4H-silicon carbide, (v_C–S_C) defect complex, C_h–C_k site pair, M(q = +3) = 1 μ_B, M(q = +2) = 0 μ_B
functional: HISS + one-dimensional multiphonon theory with HSE06 coupling
remark: the pair isn't bound at some charges; the repulsion is overstated; such values missed their lab check badly, and real capture can be far faster
direct multiphonon hole capture cross-section at 300 K, charge state +2: 1.8e-19 cm²

monoclinic hafnia (No. 14), (F_O–Ba_Hf) defect complex, on O bonded to 3 Hf at 2.08 Å on average, magnetization 1 μB per cell at charge 0 and 0 μB per cell at charge -1
functional: r2SCAN + one-dimensional multiphonon theory with HSE06 coupling
remark: one charge is never the lowest (negative U); the host also self-traps holes; from an extrapolated curve; near or past the s-wave limit, so it only shows fast capture; such values missed their lab check badly, and real capture can be far faster
direct multiphonon hole capture cross-section at 300 K, charge state -1: 4.9e-14 cm²